Q: What does DFT-PBE give for VWO5 in I4mm (on the lattice of ZrWO5)?
A: The net magnetization is 0.14 μB/atom.

Q: What does HSE03 give for ordered VS0.5Se1.5 in P3m1?
A: The net magnetization is 0.33 μB/atom.

Task: estimate the DFT-PBE result for gamma′-trinickel aluminide in Pm-3m.
Answer: net magnetization 0.16 μB/atom
As measured, it has a saturation moment per atom of 0.0575 μB (L12).

Q: What does WC give for LaFe3Si2 in P6/mmm (remark: not the ground state)?
A: The net magnetization is 0.56 μB/atom.

Task: estimate the r²SCAN+rVV10 result for a two-dimensional crystal of SeTeV (+3% uniaxial strain along the shortest lattice vector, other dimensions fixed).
Answer: net magnetization 0.33 μB/atom

Task: estimate the RPBE result for CFeO2Sr in P4/mmm (-0.75% axial strain in the [001] direction).
Answer: net magnetization 0.35 μB/atom

Task: estimate the HSEsol result for INdO in P4/nmm.
Answer: net magnetization 1.00 μB/atom

Task: estimate the DFT-PBEsol result for the manganese cobalt nickel nitride Mn3Co3Ni2N2 in Pmmm.
Answer: net magnetization 1.16 μB/atom

Q: What does DFT-r2SCAN give for the cobalt nickel boride CoNi3B2 in Fmm2 (biaxial ε∥ = +1.5%, (001) plane)?
A: The net magnetization is 0.26 μB/atom.

Q: What does DFT (LDA) give for the molybdenum iron gallium germanide MoFeGa2Ge2 in P-4m2 (-0.8% axial strain in the [100] direction)?
A: The net magnetization is 0.34 μB/atom.

Q: What does DFT-PBEsol give for cobalt aluminide in R-3m (ferromagnetic (0001) sheets with alternating magnetization)?
A: The net magnetization is 0.00 μB/atom.

Task: estimate the DFT-PBE result for FePt3Ni2 in Pmmm (+0.5% biaxial strain in the (001) plane).
Answer: net magnetization 0.91 μB/atom

Task: estimate the PBE+U result for the lithium iron vanadium oxide Li2FeV3O8 in Cmc2_1.
Answer: net magnetization 0.07 μB/atom

Q: What does rev-vdW-DF2 give for V2WMoS8 in P-6m2 (+1.5% biaxial strain in the (0001) plane, other dimensions held)?
A: The net magnetization is 0.12 μB/atom.

Task: estimate the SCAN result for neodymium chromite in Pm-3m.
Answer: net magnetization 0.00 μB/atom

Task: estimate the DFT-HSE06 result for BaMnAsBi in I-4m2 (on the lattice of BaMnSbBi).
Answer: net magnetization 0.00 μB/atom